Within DFT-PBEsol, Au₈Sn₃ (C2/m, monoclinic) is found to have a wavenumber of the lowest-lying optical phonon at the Brillouin zone centre (negative if imaginary) of 28.37 cm-1.
Co₄Pd₅ (I4/mmm, tetragonal) was studied in EAM (force field), where its wavenumber of the lowest-lying optical phonon at the Brillouin zone centre (negative if imaginary) equals 98.41 cm-1.
Within PET-OMAD-S (machine-learned potential), Ta8Li (I4/mmm) is found to have a wavenumber of the lowest-lying optical phonon at the Brillouin zone centre (negative if imaginary) of 64.70 cm-1.
Within r²SCAN+D3(BJ), C₁₆H₂₂Br₆F₂As₂Sn (P1̄, triclinic) is found to have a wavenumber of the lowest-lying optical phonon at the Brillouin zone centre (negative if imaginary) of 23.31 cm-1, a ⟨ε∞⟩ of 2.987 and a n_avg (long-wavelength limit, mean over directions) of 1.728.
Within DFT-r2SCAN, Ba2GaNbO6 (P4/mmm) is found to have a wavenumber of the lowest-lying optical phonon at the Brillouin zone centre (negative if imaginary) of -91.67 cm-1.
Ca4Zr3O10 (I4/mmm) was studied in MACE-MPA-0 (machine-learned potential), where its wavenumber of the lowest-lying optical phonon at the Brillouin zone centre (negative if imaginary) equals -159.2 cm-1.
Within DFT-PBEsol, Lu₅TiZn₆ (Immm, orthorhombic) is found to have a wavenumber of the lowest-lying optical phonon at the Brillouin zone centre (negative if imaginary) of 34.43 cm-1.
Within rVV10, C₆H₁₀Cl₄N₄Sn (P1̄, triclinic) is found to have a wavenumber of the lowest-lying optical phonon at the Brillouin zone centre (negative if imaginary) of -62.85 cm-1.
Within PET-OMat-S (machine-learned potential), YZrN2 (P4/mmm) is found to have a wavenumber of the lowest-lying optical phonon at the Brillouin zone centre (negative if imaginary) of 195.7 cm-1.
Ti₄MoGa (P4/mcc, tetragonal) was studied in MACE-MPA-0 (machine-learned potential), where its wavenumber of the lowest-lying optical phonon at the Brillouin zone centre (negative if imaginary) equals 67.90 cm-1.
Within DFT-PBEsol, SrCd₆Zn₄ (P6̄m2, hexagonal) is found to have a wavenumber of the lowest-lying optical phonon at the Brillouin zone centre (negative if imaginary) of 32.48 cm-1.
Within MEAM (force field), Fe₃CoNi₈ (C2/m, monoclinic) is found to have a wavenumber of the lowest-lying optical phonon at the Brillouin zone centre (negative if imaginary) of 128.5 cm-1.
S₂As₂O₉ (P2₁/c, monoclinic) (at p = 2 GPa) was studied in rVV10, where its wavenumber of the lowest-lying optical phonon at the Brillouin zone centre (negative if imaginary) equals 32.10 cm-1.
Cd₂ZnGe₂O₇ (P4̄2₁m, tetragonal) was studied in MACE-MPA-0 (machine-learned potential), where its wavenumber of the lowest-lying optical phonon at the Brillouin zone centre (negative if imaginary) equals -43.67 cm-1.
Within PET-OMat-S (machine-learned potential), Y₂TaMoCSi₂ (Cm, monoclinic) is found to have a wavenumber of the lowest-lying optical phonon at the Brillouin zone centre (negative if imaginary) of 135.8 cm-1.
Within SevenNet-l3i5 (machine-learned potential), Eu₂STe (Pmc2₁, orthorhombic) is found to have a wavenumber of the lowest-lying optical phonon at the Brillouin zone centre (negative if imaginary) of 37.91 cm-1.
GaAl₂P₃ (P3m1, trigonal) (uniaxial [0001] strain of +0.8%) was studied in GFN1-xTB (tight binding), where its wavenumber of the lowest-lying optical phonon at the Brillouin zone centre (negative if imaginary) equals 73.84 cm-1.
Within PET-OMat-S (machine-learned potential), CaMgSb (I4/mmm, tetragonal) is found to have a wavenumber of the lowest-lying optical phonon at the Brillouin zone centre (negative if imaginary) of 74.00 cm-1.
Within GFN1-xTB (tight binding), Al2PAs (R-3m) is found to have a wavenumber of the lowest-lying optical phonon at the Brillouin zone centre (negative if imaginary) of 25.06 cm-1.
Cd₂Zn₅S₅Se₂ (R3m, rhombohedral) was studied in PET-OMat-S (machine-learned potential), where its wavenumber of the lowest-lying optical phonon at the Brillouin zone centre (negative if imaginary) equals 27.24 cm-1.
Within rVV10, NbPtSe₂Te₂ (P3̄m1, trigonal) is found to have a wavenumber of the lowest-lying optical phonon at the Brillouin zone centre (negative if imaginary) of 26.87 cm-1.
Within DFT-r2SCAN, YTa7O19 (P-6c2) (+1% biaxial strain in the (0001) plane) is found to have a wavenumber of the lowest-lying optical phonon at the Brillouin zone centre (negative if imaginary) of 40.85 cm-1, a ⟨ε∞⟩ of 5.068, a n_avg (long-wavelength limit, mean over directions) of 2.251 and a Δn (ne − no) of 0.043.
Within MACE-MPA-0 (machine-learned potential), an ultrathin sheet of Sn₂HfS₆ is found to have a wavenumber of the lowest-lying optical phonon at the Brillouin zone centre (negative if imaginary) of 41.01 cm-1.
Be₃CdHg₃S₇ (R3m, rhombohedral) was studied in PET-OMAD-S (machine-learned potential), where its wavenumber of the lowest-lying optical phonon at the Brillouin zone centre (negative if imaginary) equals 13.13 cm-1.
MgMn₄Se₂Te₃ (I4̄m2, tetragonal) was studied in MACE-MPA-0 (machine-learned potential), where its wavenumber of the lowest-lying optical phonon at the Brillouin zone centre (negative if imaginary) equals 34.36 cm-1.
Y₂CoPtGa₄Al₈ (I4/mmm, tetragonal) was studied in SevenNet-l3i5 (machine-learned potential), where its wavenumber of the lowest-lying optical phonon at the Brillouin zone centre (negative if imaginary) equals 56.05 cm-1.
Within DFT-PBEsol, Cs2AgInCl6 double perovskite (Fm-3m) is found to have a wavenumber of the lowest-lying optical phonon at the Brillouin zone centre (negative if imaginary) of 35.99 cm-1 and a Δn (ne − no) of 0.000.
Sc₄PbAsTe₂ (P2/m, monoclinic) was studied in DFT-HSE06, where its wavenumber of the lowest-lying optical phonon at the Brillouin zone centre (negative if imaginary) equals 66.93 cm-1.
Within DFT-PBEsol, TiBi₂ScO₆ (R3, rhombohedral) is found to have a wavenumber of the lowest-lying optical phonon at the Brillouin zone centre (negative if imaginary) of 78.66 cm-1.
Within MACE-MPA-0 (machine-learned potential), Nb₅Ni₂ (I4/mmm, tetragonal) is found to have a wavenumber of the lowest-lying optical phonon at the Brillouin zone centre (negative if imaginary) of 74.07 cm-1.
Within MACE-MPA-0+D3(BJ) (machine-learned potential), SrLaPSe (R3m, rhombohedral) is found to have a wavenumber of the lowest-lying optical phonon at the Brillouin zone centre (negative if imaginary) of 92.24 cm-1.
Y3Tl (Pm-3m) (-0.75% biaxial strain in the (111) plane) was studied in DFT-PBEsol, where its wavenumber of the lowest-lying optical phonon at the Brillouin zone centre (negative if imaginary) equals 85.81 cm-1.